Simulation summary

When Hf2PbBaO6 (space group No. 44) is calculated with DD-r²SCANH, the calculated lowest direct band-gap energy E_dir is 5.909 eV. When CuPdPtFe (space group No. 22) is calculated with DFT (PBEsol), the mean atomic volume is 13.3 Å³/atom. We ran HSEsol on AuMg2Eu (space group No. 63) and found that its magnetic moment per atom is 1.79 μ_B/atom. When W2B3 (space group No. 44) is calculated with r2SCAN meta-GGA, the lattice constant a is 3.034 Å, the unit-cell edge length b is 3.082 Å, the cell length c is 10.37 Å, the crystal density is 13.70 g cm⁻³ and the mean nearest-neighbor separation is 1.984 Å. When TiSi3C4 (space group R3m) (at 4 GPa) is calculated with GFN1-xTB (tight binding), the mean atomic volume is 11.1 Å³/atom. We ran DFT (PBEsol) on Al2NiTi (space group No. 63) and found that its arithmetic mean of the Voigt and Reuss shear moduli is 70.13 GPa, its E_Hill is 179.8 GPa, its ν (Hill average) is 0.282, its polycrystalline longitudinal sound velocity is 7.017 km/s, its polycrystalline shear wave velocity is 3.868 km/s and its Debye temperature ΘD from the average sound velocity is 529.8 K. We ran DFT (PBEsol) on Li7TaO6 (space group R3) (+1.2% uniaxial strain along [0001]) and found that its strain energy is 0.591 meV atom⁻¹ and its uniaxial stress (tension positive) is 1.723 GPa. We ran HSE06 hybrid DFT on ScCaSb (space group No. 129) and found that its lowest zone-center optical phonon frequency (negative if imaginary) is 84.36 cm⁻¹. We ran r2SCAN meta-GGA on Ca2Sr2Rb3CsAs4 (space group No. 42) (under 1 GPa pressure) and found that its longest Rb–neighbour distance in the first coordination sphere is 3.440 Å and its volumetric change is -4.253 %. We ran HSE06 hybrid DFT on potassium metaarsenate (space group No. 148) and found that its ΔHf is -1.50 eV atom⁻¹. We ran M05-2X on BaB2HfO6 (space group No. 148) (uniaxial ε_[11-20] = +2%, ε⊥ = 0) and found that its calculated E_gap is 9.60 eV. We ran PET-MAD-S 1.6 (machine-learned potential) on GaPtLaZn2 (space group No. 107) and found that its arithmetic mean of the Voigt and Reuss shear moduli is 19.20 GPa, its E_Hill is 53.83 GPa, its elastic stiffness c11 is 128.7 GPa, its elastic stiffness c12 is 57.09 GPa, its elastic stiffness c13 is 83.74 GPa and its elastic stiffness c33 is 121.3 GPa. When fcc copper is calculated with SCAN, the density of states within about 0.2 eV of the Fermi energy is 0.285 states/eV per atom and the ⟨vF⟩ is 11.43 10⁵ m/s. When CuPt8 (space group No. 139) is calculated with r²SCAN+D3(BJ)-ATM+SOC, the ΔHf is -0.04 eV atom⁻¹. We ran PBEsol+D3(BJ) on Ba2AuSb (space group Fm-3m) and found that its calculated E_gap is 0.48 eV. When NbWSi4 (space group No. 129) is calculated with PET-OMat-S (machine-learned potential), the lowest zone-center optical phonon frequency (negative if imaginary) is 90.43 cm⁻¹. When CaHN (space group No. 62) is calculated with vdW-DF-cx (remark: doubtful), the electron effective mass m* is 0.49 m₀. We ran BEEF-vdW on strontium aluminum niobate (space group No. 87) (+2.4% [110] uniaxial strain) (remark: doubtful) and found that its mean atomic volume is 12.3 Å³/atom. When Ga4Ba2Se3STe4 (space group No. 6) is calculated with r2SCAN meta-GGA (remark: doubtful: two programs disagree under PBEsol), the average distance from S to its 2 nearest neighbors is 2.312 Å. We ran TM on Mo2CaO5 (space group No. 11) (under biaxial strain of +3% in the (100) plane, other dimensions fixed) and found that its density of states within about 0.4 eV of the Fermi energy is 0.446 states/eV per atom. When gallium monoxide (space group No. 44) (uniaxial ε_[010] = +1%, ε⊥ = 0) is calculated with r2SCAN meta-GGA, the strain energy is 0.543 meV atom⁻¹ and the uniaxial stress (tension positive) is 1.138 GPa. When GdSnO (space group C2/m) is calculated with TM, the density of states within about 0.4 eV of the Fermi energy is 0.670 states/eV per atom and the largest local magnetic moment (spin contribution) is 6.709 μB. We ran AM05 on Ni4PdSc (space group No. 216) and found that its density of states within about 0.4 eV of the Fermi energy is 1.288 states/eV per atom. We ran SG4 on Al4NP3 (space group No. 115) (remark: without LO-TO splitting) and found that its ω_max(Γ) is 524 cm⁻¹. When Sn2Cs2PSb (space group No. 156) is calculated with MACE-MPA-0 (machine-learned potential), the elastic stiffness c44 is 8.40 GPa, the ν (Hill average) is 0.292, the polycrystalline longitudinal sound velocity is 2.607 km/s, the polycrystalline shear wave velocity is 1.413 km/s and the Debye temperature ΘD from the average sound velocity is 140.0 K. When ZnCu2SiS2Se2 (space group No. 42) is calculated with rev-vdW-DF2, the hole eff. mass (directional harmonic avg.) is 0.360 m₀. We ran DFT (PBEsol) on Mg2CdZnSe4 (space group P-4m2) and found that its hole eff. mass (directional harmonic avg.) is 0.347 m₀, its arithmetic mean of the Voigt and Reuss shear moduli is 17.15 GPa, its E_Hill is 46.38 GPa, its elastic stiffness c11 is 81.28 GPa and its elastic stiffness c12 is 29.74 GPa. When Au5Nb (space group No. 65) (-1.6% [001] uniaxial strain) is calculated with MACE-MPA-0 (machine-learned potential) (remark: doubtful: it relaxed to a cell whose proportions differ from the given one's by over 8%), the strain energy is 0.827 meV atom⁻¹ and the uniaxial stress (tension positive) is -0.890 GPa. We ran r2SCAN meta-GGA on Co2ZrAs2 (space group No. 139) and found that its mean atomic volume is 14.5 Å³/atom. When Zn2Hg2Se3Te (space group No. 8) is calculated with r²SCAN+rVV10, the mean atomic volume is 26.9 Å³/atom. We ran r2SCAN meta-GGA on InZn2AgO4 (space group No. 121) (-2% [110] uniaxial strain) and found that its mean strain normal to the load axis is 0.721 %. When MgMoCu2 (space group P4/mmm) is calculated with LAK (remark: doubtful: it includes the strain energy of another functional's geometry), the ΔHf is 0.17 eV atom⁻¹.